Ti2Sb (Pnma, orthorhombic) was studied in HSE06, where its density of electronic states g(E) within roughly 0.4 eV on either side of the Fermi level equals 0.599 states/eV per atom. Within PBEsol, Zn5CdGeO8 (Immm, orthorhombic) (in the Zn5CdSnO8 lattice) (remark: doubtful) is found to have a directionally averaged hole effective mass (harmonic mean) of 0.799 m_e. ordered Zr0.5Hf0.5SeTe (P2/m, monoclinic) (+1.5% [100] uniaxial strain) was studied in rev-vdW-DF2, where its E_strained − E_unstrained equals 0.653 meV atom⁻¹ and its σ (uniaxial, tension positive) equals 0.471 GPa. Sc5BiSe4 (Immm) (-0.5% biaxial strain in the (001) plane) was studied in r2SCAN, where its length of lattice vector a equals 3.924 angstrom, its lattice constant b equals 5.572 angstrom, its cell length c equals 19.75 angstrom, its density equals 5.765 g/cm^3, its avg. NN distance r_NN equals 2.735 angstrom and its min. Bi–1NN distance equals 2.786 angstrom. Within WC, AgHgPS2O2 (C2, monoclinic) is found to have an average electron effective mass of 0.32 m_e. Within PBEsol, Sr2CdH6 (I4/mmm, tetragonal) is found to have a directionally averaged hole effective mass (harmonic mean) of 0.248 m_e. CsPo (Pbam, orthorhombic) was studied in PBEsol, where its average electron effective mass equals 0.56 m_e. Within PET-MAD-S 1.6 (machine-learned potential), ordered Ga0.75Al0.25P0.25Sb0.75 (Pmm2, orthorhombic) is found to have a G_VRH of 34.41 GPa, a VRH Young's modulus of 85.64 GPa, a Hill-averaged Poisson ratio of 0.245, an empirically estimated Vickers hardness of 5.195 GPa, a polycrystalline longitudinal sound velocity of 4.544 km s⁻¹ and a transverse acoustic velocity v_T in polycrystalline form of 2.642 km s⁻¹. Co3CuInBi (P3m1) was studied in r2SCAN, where its magnetic moment per atom equals 0.5 μB per atom. Within PET-OMat-S (machine-learned potential), Cs2NiIClBr2 (Pm, monoclinic) (remark: without LO-TO splitting) is found to have an ω_max(Γ) of 315 1/cm. Within PET-OMat-S (machine-learned potential), Ga2Al4As3Bi3 (P3m1, trigonal) is found to have an atomic volume of 28 Å³/atom. Fe3AlGe2 (P6/mmm, hexagonal) (FM ordering) was studied in WC (remark: doubtful: it includes the strain energy of another functional's geometry), where its enthalpy of formation equals -0.2 eV atom⁻¹.